First-principles data

An O atom (neighbours Ga at 1.81 Å (which has 4 O), Zn at 1.91 Å (4 O), In at 2.13 Å (5 O); 2.66 Å from the defect) at interstitial H (charge -1; as H on metal; nearest metals In at 1.8 Å, Zn at 2.7 Å, Zn at 2.7 Å, Ga at 2.9 Å and Ga at 3.3 Å) in low-density amorphous structure of InGaZnO4 at 5.24 grams per cubic centimetre was studied in LAK ΔSCF on r2SCAN geometries (remark: not checked against measurements; a learned potential made the glass; usually not the lowest form at this charge; without the cell's charged background, about 0.2 eV higher per unit of positive charge), where its oxygen 1s core-level binding energy minus its mean value in the film without defects equals -0.36 eV.